DFT results

gaseous Rh(CNMe)⁺, cation of: (methyl isocyanide)rhodium
functional: ωB97M-V//ωB97X-D3(BJ)
lowest-energy spin multiplicity: 3